The V_Sb-H_i associate in zinc-blende gallium(III) antimonide (lowest-energy structure taken separately for each charge) was studied in DFT-HSE06 (remark: not checked against measurements), where its ΔEf (q = +2, EF = E_VBM) at a hydrostatic volume change ΔV/V0 = -1.5% equals 90 meV, its ΔEf (q = +2, EF = E_VBM) at a hydrostatic volume change ΔV/V0 = +1.5% equals -96 meV, its strain-induced change in formation energy of the defect in charge state +2 with the Fermi level at the valence band maximum, most favourable orientation, (001) biaxial strain of +2% equals 101 meV, its change in defect formation energy at -1% strain under uniaxial stress along [110] for charge state +2, most favorable orientation, Fermi level at the VBM equals 147 meV and its change in defect formation energy at +1% strain under uniaxial stress along [110] for charge state +2, most favorable orientation, Fermi level at the VBM equals 23 meV. Within DFT-HSE06, the Mn_Ga-N_i associate in wurtzite gallium mononitride (lowest-energy structure taken separately for each charge) (remark: not checked against measurements) is found to have a ΔEf (q = 0) at a hydrostatic volume change ΔV/V0 = -1.5% of 226 meV, a ΔEf (q = 0) at a hydrostatic volume change ΔV/V0 = +1.5% of -221 meV, a formation energy at -2% (001) biaxial strain relative to the unstrained crystal, q = 0 of 540 meV, a formation energy at +2% (001) biaxial strain relative to the unstrained crystal, q = 0 of -558 meV, a formation energy at -1% strain under [100] uniaxial stress relative to the unstrained crystal, charge state 0, energetically most favourable orientation of 18 meV and a formation energy at +1% strain under [100] uniaxial stress relative to the unstrained crystal, charge state 0, energetically most favourable orientation of -131 meV. Within DFT-HSE06, the F_O-Zn_Al associate in sapphire (aluminium oxide) (lowest-energy structure taken separately for each charge) (remark: the supercell may bias an open shell's anisotropy; not checked against measurements) is found to have a ΔEf (q = +1, EF = E_VBM) at a hydrostatic volume change ΔV/V0 = -1.5% of 171 meV, a ΔEf (q = +1, EF = E_VBM) at a hydrostatic volume change ΔV/V0 = +1.5% of -174 meV, a change in defect formation energy at +2% biaxial strain in the (001) plane for charge state +1, with the Fermi level at the VBM of -261 meV, a change in defect formation energy at -1% strain under uniaxial stress along [100] for charge state +1, most favorable orientation, Fermi level at the VBM of 54 meV and a change in defect formation energy at +1% strain under uniaxial stress along [100] for charge state +1, most favorable orientation, Fermi level at the VBM of -72 meV. The Ni_Ta defect in θ-tantalum(III) nitride (P-6m2, No. 187) was studied in DFT-PBEsol (remark: a doubtful electronic state; not checked against measurements), where its hydrostatic strain-induced shift in formation energy at ΔV/V = -1.5% equals -90 meV, its hydrostatic strain-induced shift in formation energy at ΔV/V = +1.5% equals 78 meV, its strain-induced change in formation energy, (001) biaxial strain of -2% equals -86 meV, its strain-induced change in formation energy, (001) biaxial strain of +2% equals -17 meV, its change in defect formation energy at -1% strain under uniaxial stress along [100] equals -7 meV and its change in defect formation energy at +1% strain under uniaxial stress along [100] equals 5 meV. Within DFT-HSE06, Mg on In's site next to a vacancy of In in bixbyite In2O3 (Ia-3) (in its lowest form at each charge) (remark: the pair may not be bound; the supercell may bias an open shell's anisotropy; not checked against measurements) is found to have a ΔEf (q = -3, EF = E_VBM) at a hydrostatic volume change ΔV/V0 = -1.5% of 78 meV, a ΔEf (q = -3, EF = E_VBM) at a hydrostatic volume change ΔV/V0 = +1.5% of -102 meV, a strain-induced change in formation energy of the defect in charge state -3 with the Fermi level at the valence band maximum, most favourable orientation, (001) biaxial strain of -2% of -108 meV, a change in defect formation energy at -1% strain under uniaxial stress along [110] for charge state -3, most favorable orientation, Fermi level at the VBM of -30 meV and a change in defect formation energy at +1% strain under uniaxial stress along [110] for charge state -3, most favorable orientation, Fermi level at the VBM of -63 meV. Within DFT-HSE06, the Ag_Zn-Na_Zn associate in zinc-blende ZnS (lowest-energy structure taken separately for each charge) (remark: the pair may not be bound; not checked against measurements) is found to have a ΔEf (q = -2, EF = E_VBM) at a hydrostatic volume change ΔV/V0 = -1.5% of 141 meV, a ΔEf (q = -2, EF = E_VBM) at a hydrostatic volume change ΔV/V0 = +1.5% of -143 meV, a strain-induced change in formation energy of the defect in charge state -2 with the Fermi level at the valence band maximum, most favourable orientation, (001) biaxial strain of -2% of -10 meV, a strain-induced change in formation energy of the defect in charge state -2 with the Fermi level at the valence band maximum, most favourable orientation, (001) biaxial strain of +2% of -377 meV, a change in defect formation energy at -1% strain under uniaxial stress along [110] for charge state -2, most favorable orientation, Fermi level at the VBM of -64 meV and a change in defect formation energy at +1% strain under uniaxial stress along [110] for charge state -2, most favorable orientation, Fermi level at the VBM of -98 meV. Within DFT-HSE06, the C_P-Se_P associate in zinc-blende indium monophosphide (lowest-energy structure taken separately for each charge) is found to have a ΔEf (q = 0) at a hydrostatic volume change ΔV/V0 = -1.5% of -99 meV, a ΔEf (q = 0) at a hydrostatic volume change ΔV/V0 = +1.5% of 94 meV, a change in defect formation energy at -2% biaxial strain in the (001) plane, most favorable orientation, charge state 0 of -132 meV, a change in defect formation energy at +2% biaxial strain in the (001) plane, most favorable orientation, charge state 0 of 102 meV, a formation energy at -1% strain under [110] uniaxial stress relative to the unstrained crystal, charge state 0, energetically most favourable orientation of -33 meV and a formation energy at +1% strain under [110] uniaxial stress relative to the unstrained crystal, charge state 0, energetically most favourable orientation of 21 meV. The S_C-V_C associate in 4H-carborundum (lowest-energy structure taken separately for each charge) was studied in DFT-HSE06 (remark: not checked against measurements), where its ΔEf (q = 0) at a hydrostatic volume change ΔV/V0 = -1.5% equals 170 meV, its ΔEf (q = 0) at a hydrostatic volume change ΔV/V0 = +1.5% equals -176 meV, its formation energy at -2% (001) biaxial strain relative to the unstrained crystal, q = 0 equals 196 meV, its formation energy at +2% (001) biaxial strain relative to the unstrained crystal, q = 0 equals -322 meV, its formation energy at -1% strain under [100] uniaxial stress relative to the unstrained crystal, charge state 0, energetically most favourable orientation equals -75 meV and its formation energy at +1% strain under [100] uniaxial stress relative to the unstrained crystal, charge state 0, energetically most favourable orientation equals -176 meV. Lu on Hf's site next to Ti on Hf's site in monoclinic HfO2 (P21/c) (in its lowest form at each charge) was studied in DFT-HSE06 (remark: the supercell may bias an open shell's anisotropy; not checked against measurements), where its ΔEf (q = 0) at a hydrostatic volume change ΔV/V0 = -1.5% equals -3 meV, its ΔEf (q = 0) at a hydrostatic volume change ΔV/V0 = +1.5% equals -5 meV, its formation energy at -2% (001) biaxial strain relative to the unstrained crystal, q = 0 equals 21 meV, its formation energy at +2% (001) biaxial strain relative to the unstrained crystal, q = 0 equals -64 meV, its formation energy relative to the unstrained crystal at -1% strain under [100] uniaxial stress, defect charge 0 equals 19 meV and its formation energy relative to the unstrained crystal at +1% strain under [100] uniaxial stress, defect charge 0 equals -24 meV. Within DFT-HSE06, the Hf_Y-O_i associate in C-type yttrium(III) oxide (lowest-energy structure taken separately for each charge) (remark: not checked against measurements) is found to have a ΔEf (q = -1, EF = E_VBM) at a hydrostatic volume change ΔV/V0 = -1.5% of 4 meV, a ΔEf (q = -1, EF = E_VBM) at a hydrostatic volume change ΔV/V0 = +1.5% of -6 meV, a strain-induced change in formation energy of the defect in charge state -1 with the Fermi level at the valence band maximum, most favourable orientation, (001) biaxial strain of -2% of -2 meV, a strain-induced change in formation energy of the defect in charge state -1 with the Fermi level at the valence band maximum, most favourable orientation, (001) biaxial strain of +2% of -47 meV, a change in defect formation energy at -1% strain under uniaxial stress along [110] for charge state -1, most favorable orientation, Fermi level at the VBM of -31 meV and a change in defect formation energy at +1% strain under uniaxial stress along [110] for charge state -1, most favorable orientation, Fermi level at the VBM of -34 meV. Within DFT-HSE06, the Hf_La-N_O associate in hexagonal lanthanum(III) oxide (P-3m1, No. 164) (lowest-energy structure taken separately for each charge) (remark: the supercell may bias an open shell's anisotropy; not checked against measurements) is found to have a ΔEf (q = +3, EF = E_VBM) at a hydrostatic volume change ΔV/V0 = -1.5% of 44 meV, a ΔEf (q = +3, EF = E_VBM) at a hydrostatic volume change ΔV/V0 = +1.5% of -56 meV, a change in defect formation energy at -2% biaxial strain in the (001) plane for charge state +3, with the Fermi level at the VBM of 168 meV, a change in defect formation energy at +2% biaxial strain in the (001) plane for charge state +3, with the Fermi level at the VBM of 69 meV, a change in defect formation energy at -1% strain under uniaxial stress along [100] for charge state +3, most favorable orientation, Fermi level at the VBM of 95 meV and a change in defect formation energy at +1% strain under uniaxial stress along [100] for charge state +3, most favorable orientation, Fermi level at the VBM of 18 meV. The Ge_B defect in cubic boron monoarsenide (lowest-energy structure taken separately for each charge) was studied in DFT-HSE06 (remark: not checked against measurements), where its ΔEf (q = +1, EF = E_VBM) at a hydrostatic volume change ΔV/V0 = -1.5% equals 224 meV, its ΔEf (q = +1, EF = E_VBM) at a hydrostatic volume change ΔV/V0 = +1.5% equals -217 meV, its change in defect formation energy at -2% biaxial strain in the (001) plane for charge state +1, with the Fermi level at the VBM equals 568 meV, its change in defect formation energy at +2% biaxial strain in the (001) plane for charge state +1, with the Fermi level at the VBM equals -245 meV, its ΔEf (q = +1, EF = E_VBM) at -1% strain under uniaxial stress along [110] equals 181 meV and its ΔEf (q = +1, EF = E_VBM) at +1% strain under uniaxial stress along [110] equals -62 meV.